In2B3N3Sb2 (space group Cm, no. 8) (P = 5 GPa) was studied in r2SCAN meta-GGA, where its DOS within ~0.2 eV of E_F equals 0.162 states/eV per atom.

ZrRuPb2O6 (space group I4/m, no. 87) (lattice parameters set to Pb2RuTiO6 values) was studied in DFT (PBEsol), where its DOS within ~0.2 eV of E_F equals 0.311 states/eV per atom, its spin polarisation of the electronic states near the Fermi level equals -61.20 % and its largest on-site spin moment equals 1.314 μB.